Calculated properties

polar o-HfO2 co-doped on the cation sublattice with Mg (3.12%) and Nb (6.25%) (no applied stress, one quasirandom Hf29Nb2MgO64 supercell, single-domain homogeneous reversal, Pbcm-mediated, O crossing from one side of the cation planes to the other) was studied in r2SCAN+rVV10 (remark: this method missed its lab check; real films switch at far lower fields), where its Ec,int from the path's maximum slope, forward direction equals 16.8 MV/cm and its theoretical intrinsic coercivity from the steepest slope of the polarization-reversal path, backward equals 16.9 MV/cm.
polar orthorhombic (Pca21) Hf0.5Zr0.5O2 with Lu on 6.25% of the cation sites and compensating vacancies on 1.56% of the O sites ((111) film at +2% biaxial strain, one quasi-random Hf15Zr15Lu2O63 cell, uniform polarization reversal through the tetragonal structure) was studied in r2SCAN (remark: the same calculation in r2SCAN+rVV10 missed its lab check; real films switch at far lower fields), where its Ec,int from the path's maximum slope, forward direction equals 7.1 MV/cm and its theoretical intrinsic coercivity from the steepest slope of the polarization-reversal path, backward equals 6.4 MV/cm.
Within r2SCAN+rVV10, polar o-HfO2 co-doped on the cation sublattice with Mg (6.25%) and W (6.25%) (mechanically free, single SQS configuration Hf28Mg2W2O64, uniform polarization flip, spacer layers turn polar and polar layers turn into spacers) (remark: this method missed its lab check; real films switch at far lower fields) is found to have an Ec,int from the path's maximum slope, forward direction of 15.2 MV/cm and a theoretical intrinsic coercivity from the steepest slope of the polarization-reversal path, backward of 12.4 MV/cm.
Within r2SCAN+rVV10, polar orthorhombic (Pca21) HfO2 with N on 3.12% of the anion sites and H on 3.12% of the anion sites (Hf32O60N2H2 cell relaxed to zero stress, spatially uniform P reversal passing through the tetragonal configuration) (remark: this method missed its lab check; real films switch at far lower fields) is found to have an Ec,int from the path's maximum slope, forward direction of 18.5 MV/cm and a theoretical intrinsic coercivity from the steepest slope of the polarization-reversal path, backward of 14.7 MV/cm.
Within r2SCAN, Zn and Zr co-doped wurtzite AlN (16.7% and 16.7% of cation sites, respectively) ((0001) film, -1% biaxial strain, Al32Zn8Zr8N48 SQS cell, homogeneous polarization switching via the h-BN-like structure) (remark: the same calculation in r2SCAN+rVV10 missed its lab check; real films switch at far lower fields) is found to have an Ec,int from the path's maximum slope, forward direction of 31.9 MV/cm and a theoretical intrinsic coercivity from the steepest slope of the polarization-reversal path, backward of 32.0 MV/cm.
Within r2SCAN+rVV10, polar o-Hf0.5Zr0.5O2 co-doped on the cation sublattice with La (6.25%) and Ta (6.25%) ((001)-oriented film at -2% epitaxial strain, biaxial, one Hf14Zr14La2Ta2O64 special quasirandom structure, uniform switching in which polar layers become spacers and vice versa) (remark: this method missed its lab check; real films switch at far lower fields) is found to have an Ec,int from the path's maximum slope, forward direction of 12.0 MV/cm and a theoretical intrinsic coercivity from the steepest slope of the polarization-reversal path, backward of 12.3 MV/cm.
Within r2SCAN+rVV10, polar orthorhombic (Pca21) Hf0.5Zr0.5O2 with Ba on 3.12% of the cation sites and compensating vacancies on 1.56% of the O sites ((001) film at 0% biaxial strain, one quasi-random Zr16Hf15BaO63 cell, uniform polarization reversal with the polar and spacer layers swapping roles) (remark: this method missed its lab check; real films switch at far lower fields) is found to have an Ec,int from the path's maximum slope, forward direction of 12.2 MV/cm and a theoretical intrinsic coercivity from the steepest slope of the polarization-reversal path, backward of 10.1 MV/cm.
Within r2SCAN+rVV10, Ge-substituted Pca2₁ Hf0.75Zr0.25O2, 3.12% of cation sites (no applied stress, one quasirandom Hf23Zr8GeO64 supercell, single-domain homogeneous reversal, Pbcm-mediated, O crossing from one side of the cation planes to the other) (remark: this method missed its lab check; real films switch at far lower fields) is found to have an Ec,int from the path's maximum slope, forward direction of 16.0 MV/cm and a theoretical intrinsic coercivity from the steepest slope of the polarization-reversal path, backward of 16.4 MV/cm.
yttrium-doped wurtzite AlN (33.3% of cation sites) ((0001) film, -1% biaxial strain, Al32Y16N48 SQS cell, homogeneous polarization switching via the h-BN-like structure) was studied in r2SCAN (remark: the same calculation in r2SCAN+rVV10 missed its lab check; real films switch at far lower fields), where its Ec,int from the path's maximum slope, forward direction equals 34.7 MV/cm and its theoretical intrinsic coercivity from the steepest slope of the polarization-reversal path, backward equals 35.1 MV/cm.
Within r2SCAN, wurtzite AlN with Ca on 8.33% of the cation sites and Zr on 8.33% of the cation sites ((0001) film at -3% biaxial strain, one quasi-random Al40Ca4Zr4N48 cell, uniform polarization reversal through the layered hexagonal structure) (remark: the same calculation in r2SCAN+rVV10 missed its lab check; real films switch at far lower fields) is found to have an Ec,int from the path's maximum slope, forward direction of 49.6 MV/cm and a theoretical intrinsic coercivity from the steepest slope of the polarization-reversal path, backward of 48.5 MV/cm.
Within PBEsol, wurtzite ZnO with Li on 25% of the cation sites and Al on 25% of the cation sites (stress-free, one quasi-random Zn24Li12Al12O48 cell, uniform polarization reversal through the layered hexagonal structure) (remark: the same calculation in r2SCAN+rVV10 missed its lab check; real films switch at far lower fields) is found to have an Ec,int from the path's maximum slope, forward direction of 15.0 MV/cm and a theoretical intrinsic coercivity from the steepest slope of the polarization-reversal path, backward of 15.6 MV/cm.
Within LDA, polar orthorhombic (Pca21) Hf0.5Zr0.5O2 with Sc on 12.5% of the cation sites and compensating vacancies on 3.12% of the O sites ((111) film at +2% biaxial strain, one quasi-random Hf14Zr14Sc4O62 cell, uniform polarization reversal with oxygen crossing the cation planes, through Pbcm) (remark: the same calculation in r2SCAN+rVV10 missed its lab check; the polar phase is strongly distorted; real films switch at far lower fields) is found to have an Ec,int from the path's maximum slope, forward direction of 24.4 MV/cm and a theoretical intrinsic coercivity from the steepest slope of the polarization-reversal path, backward of 15.6 MV/cm.